An O atom (in C8H12HfNO2; bonded to C and Hf; accepting an H bond from O; one of 2 alike) of the adsorbed product of the step O-Hf(C5H5)(NMe2)2* + HCOOH → O-Hf(C5H5)(NMe2)(O2CH)* + HNMe2 (earlier: HfCp(NMe2)3 binds at O-H and loses NMe2 as HNMe2) on α-cristobalite SiO2(101) with 4.9 single silanols per nm² (coverage 0.61 per nm²) was studied in HSE06 ΔSCF on r²SCAN+rVV10 geometries (remark: its lab check passed, but had no case like this; the product may have lower forms), where its O 1s core-level binding energy (CLBE, from the surface's pre-adsorption vacuum level, aligned to one measured peak) equals 538.01 eV and its XPS chemical shift of O 1s from the substrate component equals 0.06 eV.